First-principles data

the reaction Ru(hfac)* + O* → Ru(CF3C(O)CC(CF3)O)* + OH* on Ru(0001) (hfac: hexafluoroacetylacetonate) was studied in harmonic transition-state theory on optB88-vdW//rev-vdW-DF2 (remark: the same calculation in rev-vdW-DF2 missed its lab check on barriers; the barrier may be far too high, as the path may not begin at the reactant's lowest pose), where its log10 of the forward rate coefficient in s⁻¹ per surface site at 200 °C, for unit coverages of the reactants equals -1.9, its log10 of the forward rate coefficient in s⁻¹ per surface site at 300 °C, for unit coverages of the reactants equals 0.7, its log10 of the forward rate coefficient in s⁻¹ per surface site at 400 °C, for unit coverages of the reactants equals 2.6 and its lg(k_rev/s⁻¹) at 300 °C, site-normalised, unit coverages equals 4.7. CH3N(CH)NH2* → CH3NCH* + NH2* on Ni(111) was studied in harmonic transition-state theory on r2SCAN+rVV10//rev-vdW-DF2 (remark: the same calculation in rev-vdW-DF2 missed its lab check on barriers), where its lg(k_fwd/s⁻¹) at 200 °C equals 10.5, its lg(k_fwd/s⁻¹) at 300 °C equals 10.8, its lg(k_fwd/s⁻¹) at 400 °C equals 11.1 and its lg(k_rev/s⁻¹) at 300 °C, site-normalised, unit coverages equals -3.8. decomposition of adsorbed CCHCH2CCCHC to adsorbed CHCCCH2CHC and adsorbed atomic carbon on the Ir(111) surface was studied in harmonic transition-state theory on RPBE//rev-vdW-DF2, where its lg(k_fwd/s⁻¹) at 200 °C equals -1.8, its lg(k_fwd/s⁻¹) at 300 °C equals 0.8, its lg(k_fwd/s⁻¹) at 400 °C equals 2.7 and its lg(k_rev/s⁻¹) at 300 °C, site-normalised, unit coverages equals 1.4. Within harmonic transition-state theory on rev-vdW-DF2, SiH2CH3* dissociation into CH3* and SiH2* on the Ni/Si-terminated NiSi(111) surface (remark: this method missed its lab check on barriers) is found to have a lg(k_fwd/s⁻¹) at 200 °C of 3.2, a lg(k_fwd/s⁻¹) at 300 °C of 4.8, a lg(k_fwd/s⁻¹) at 400 °C of 5.9 and a lg(k_rev/s⁻¹) at 300 °C, site-normalised, unit coverages of 1.2. Within harmonic transition-state theory on optB88-vdW//rev-vdW-DF2, the reaction Mo(CH2CHCH2)Cp(CO)2* + O* → Mo(CH2CHCH)Cp(CO)2* + OH* on Mo(110) (remark: the same calculation in rev-vdW-DF2 missed its lab check on barriers) is found to have a log10 of the forward rate coefficient in s⁻¹ per surface site at 200 °C, for unit coverages of the reactants of -3.9, a log10 of the forward rate coefficient in s⁻¹ per surface site at 300 °C, for unit coverages of the reactants of -0.9, a log10 of the forward rate coefficient in s⁻¹ per surface site at 400 °C, for unit coverages of the reactants of 1.2 and a lg(k_rev/s⁻¹) at 300 °C, site-normalised, unit coverages of -1.3. Within harmonic transition-state theory on rev-vdW-DF2, the elementary step SiF3N(CH3)2* → N(CH3)2* + SiF3* on Si-terminated PtSi(011) (b < a < c setting) (remark: this method missed its lab check on barriers) is found to have a lg(k_fwd/s⁻¹) at 200 °C of 8.9, a lg(k_fwd/s⁻¹) at 300 °C of 9.5, a lg(k_fwd/s⁻¹) at 400 °C of 9.9, a lg(k_rev/s⁻¹) at 300 °C, site-normalised, unit coverages of 0.4 and a log10 of the reaction probability per gas-surface collision at 300 °C of -2.2. Within harmonic transition-state theory on RPBE//rev-vdW-DF2, the elementary step SiHI2* + * → SiHI* + I* on tetragonal WSi2(112) with Si termination (remark: the path may rise further; only an estimate, as no saddle converged) is found to have a lg(k_fwd/s⁻¹) at 200 °C of 5.6, a lg(k_fwd/s⁻¹) at 300 °C of 6.7, a lg(k_fwd/s⁻¹) at 400 °C of 7.5 and a lg(k_rev/s⁻¹) at 300 °C, site-normalised, unit coverages of 2.5. Al(CH3)3Cl* dissociation into Al(CH3)2Cl* and CH3* on the Al/Ni-terminated NiAl(110) surface was studied in harmonic transition-state theory on r2SCAN+rVV10//rev-vdW-DF2 (remark: the same calculation in rev-vdW-DF2 missed its lab check on barriers), where its lg(k_fwd/s⁻¹) at 200 °C equals 10.0, its lg(k_fwd/s⁻¹) at 300 °C equals 10.6, its lg(k_fwd/s⁻¹) at 400 °C equals 11.1 and its lg(k_rev/s⁻¹) at 300 °C, site-normalised, unit coverages equals 4.7. Within harmonic transition-state theory on r2SCAN+rVV10//rev-vdW-DF2, CH4(ads) → CH3(ads) + H(ads) on the Rh(211) surface (remark: the same calculation in rev-vdW-DF2 missed its lab check on barriers; the slab's lower magnetic state isn't used) is found to have a lg(k_fwd/s⁻¹) at 200 °C of 8.2, a lg(k_fwd/s⁻¹) at 300 °C of 8.9, a lg(k_fwd/s⁻¹) at 400 °C of 9.4, a lg(k_rev/s⁻¹) at 300 °C, site-normalised, unit coverages of 6.1 and a log10 of the reaction probability per gas-surface collision at 300 °C of -1.5. Within harmonic transition-state theory on optB88-vdW//rev-vdW-DF2, the reaction Ti(N(CH3)2)2* + H* → Ti(N(CH3)2)* + HN(CH3)2* on Si-terminated C54-TiSi2(111) (remark: the same calculation in rev-vdW-DF2 missed its lab check on barriers; the saddle is only one stage's, and another may be higher; DFT didn't follow the whole path) is found to have a log10 of the forward rate coefficient in s⁻¹ per surface site at 200 °C, for unit coverages of the reactants of 2.7, a log10 of the forward rate coefficient in s⁻¹ per surface site at 300 °C, for unit coverages of the reactants of 4.7, a log10 of the forward rate coefficient in s⁻¹ per surface site at 400 °C, for unit coverages of the reactants of 6.1 and a lg(k_rev/s⁻¹) at 300 °C, site-normalised, unit coverages of 5.8. CH3C(CH2)CH3(a) → CH3C(CH2)CH2(a) + H(a) on the Si-terminated (110) face of Mo3Si was studied in harmonic transition-state theory on optB88-vdW//rev-vdW-DF2 (remark: the same calculation in rev-vdW-DF2 missed its lab check on barriers), where its lg(k_fwd/s⁻¹) at 200 °C equals 7.2, its lg(k_fwd/s⁻¹) at 300 °C equals 8.0, its lg(k_fwd/s⁻¹) at 400 °C equals 8.6, its lg(k_rev/s⁻¹) at 300 °C, site-normalised, unit coverages equals 9.5 and its log10 of the reaction probability per gas-surface collision at 300 °C equals -2.9. the reaction TiCpCl* → Ti(Cp)* + Cl* on Si-terminated TiSi(210) (axes b < c < a) was studied in harmonic transition-state theory on rev-vdW-DF2 (remark: this method missed its lab check on barriers), where its lg(k_fwd/s⁻¹) at 200 °C equals 3.0, its lg(k_fwd/s⁻¹) at 300 °C equals 4.9, its lg(k_fwd/s⁻¹) at 400 °C equals 6.2 and its lg(k_rev/s⁻¹) at 300 °C, site-normalised, unit coverages equals 12.6. Within harmonic transition-state theory on r2SCAN+rVV10//rev-vdW-DF2, the reaction SiN(C(CH3)(NCH3))(CH3)* → Me-amd* + Si* on Si-terminated IrSi(011) (axes b < a < c) (Me-amd: N,N'-dimethylacetamidinate) (remark: the same calculation in rev-vdW-DF2 missed its lab check on barriers) is found to have a lg(k_fwd/s⁻¹) at 200 °C of 1.4, a lg(k_fwd/s⁻¹) at 300 °C of 3.4, a lg(k_fwd/s⁻¹) at 400 °C of 4.8 and a lg(k_rev/s⁻¹) at 300 °C, site-normalised, unit coverages of 6.3. CNH(ads) → CN(ads) + H(ads) on the Co(0001) surface was studied in harmonic transition-state theory on rev-vdW-DF2 (remark: this method missed its lab check on barriers), where its lg(k_fwd/s⁻¹) at 200 °C equals 6.1, its lg(k_fwd/s⁻¹) at 300 °C equals 7.2, its lg(k_fwd/s⁻¹) at 400 °C equals 8.0 and its lg(k_rev/s⁻¹) at 300 °C, site-normalised, unit coverages equals 3.8. the reaction CH2CHCH* → CHCHCH* + H* on Si-terminated CoSi2(111) was studied in harmonic transition-state theory on RPBE//rev-vdW-DF2, where its lg(k_fwd/s⁻¹) at 200 °C equals 8.8, its lg(k_fwd/s⁻¹) at 300 °C equals 9.6, its lg(k_fwd/s⁻¹) at 400 °C equals 10.1 and its lg(k_rev/s⁻¹) at 300 °C, site-normalised, unit coverages equals 8.9. the reaction Ru(dmbd)* → Ru(CH3C(CH)C(CH2)CH3)* + H* on Ru/Si-terminated CsCl-type RuSi(110) (dmbd: 2,3-dimethylbutadiene) was studied in harmonic transition-state theory on optB88-vdW//rev-vdW-DF2 (remark: the same calculation in rev-vdW-DF2 missed its lab check on barriers), where its lg(k_fwd/s⁻¹) at 200 °C equals 1.7, its lg(k_fwd/s⁻¹) at 300 °C equals 3.7, its lg(k_fwd/s⁻¹) at 400 °C equals 5.1 and its lg(k_rev/s⁻¹) at 300 °C, site-normalised, unit coverages equals 8.5.